Calculated properties

Compound; Symmetry; Method; Result
alpha-WB; I41/amd; rVV10; "c33 551 GPa; c44 225 GPa; c66 251 GPa"
strontium hexaferrite (SrFe12O19); -; DFT (PBE); "spin moment at the Fe site 3.42 Bohr magnetons; spin moment at the O site 0.35 Bohr magnetons"